Computed values

compound & space group & case & method & result \\
\hline
TmPtIn & P-62m & - & r²SCAN & lowest plasmon energy 12.08 eV; width of the hyperbolic frequency range 0.00 eV \\
Mg3BiN & Pm-3m & Bi on N's site & DD-RSH-CAM & ε(+1/0) − E_v 0.11 eV; E_c − ε(+1/0) 1.01 eV \\
SrCaIrO6 & P-31c & - & r²SCAN & iridium electric field gradient (V_zz) 6.52 ×10²¹ V/m²; EFG asymmetry (Ir) 0.00; Ir quadrupolar coupling constant C_Q (absolute value) 129 MHz; Ir NQR frequency ν_NQR (highest line) 64.3 MHz \\
Nb14WPt & Cmmm & - & r²SCAN & EFG asymmetry (W) 0.13; platinum electric field gradient (V_zz) -6.48 ×10²¹ V/m²; EFG asymmetry (Pt) 0.15 \\
MnFeAl2 & Pmmm & - & r²SCAN with spin–orbit coupling & orbital moment μ_L of Mn for spins parallel to the a axis 0.017 Bohr magnetons; orbital moment μ_L of Fe for spins parallel to the a axis 0.045 Bohr magnetons; orbital magnetic moment of manganese with spins along c 0.016 Bohr magnetons; orbital magnetic moment of iron with spins along c 0.046 Bohr magnetons \\
Na2VBr2Cl2 & Cmmm & - & r²SCAN with spin–orbit coupling & vanadium orbital moment m_orb for the [0.03 1 0] spin direction -0.006 Bohr magnetons \\
Ca3Ge2 & P4/mbm & - & r²SCAN & calculated E_g 0.00 eV \\
OsOCl3 & P42/mnm & - & r²SCAN+rVV10 & osmium electric field gradient (V_zz) -46.9 ×10²¹ V/m²; EFG asymmetry (Os) 0.01; Os quadrupolar coupling constant C_Q (absolute value) 976 MHz; Os NQR frequency ν_NQR (highest line) 488 MHz \\
ZrFe5Al7 & Imm2 & - & r²SCAN with spin–orbit coupling & orbital magnetic moment of zirconium with spins along c -0.015 Bohr magnetons; Zr orbital moment for magnetization along the b axis -0.016 Bohr magnetons \\
AgPtH2Cl8 & C2/m & - & r²SCAN+rVV10 shifted to the HSE06 gap & n(589 nm) 1.50 \\
TaMnIrPt & Pmmm & - & r²SCAN with spin–orbit coupling & Ir orbital moment for magnetization along the b axis 0.020 Bohr magnetons; Pt orbital moment for magnetization along the b axis 0.002 Bohr magnetons; orbital magnetic moment of manganese with spins along c 0.002 Bohr magnetons \\
TiCoIrPt & Pmmm & - & r²SCAN with spin–orbit coupling & orbital magnetic moment of cobalt with spins along c 0.036 Bohr magnetons \\
bismuth tungstate (Bi2WO6) & Pca21 & tungsten interstitial (W_i), under the most favorable growth conditions for the defect & r²SCAN with HSE06 band edges & E_f(q = +6, E_F = E_VBM) -11.47 eV; E_f(q = +4, E_F = E_VBM) -6.38 eV \\
hexagonal CuS(0001)/tetragonal TiGa3(101) & - & - & r²SCAN+rVV10 & work of separation 1.73 J m⁻²; minimum interfacial distance 2.35 Å; contact potential difference Φ(CuS) − Φ(TiGa3) 1.02 eV \\
V4GaAl4 & I4/mmm & - & r²SCAN & hull distance 105 meV atom⁻¹ \\
K3Ag2CoF9 & P-1 & - & r²SCAN+U & net spin moment 0.00 μB per atom \\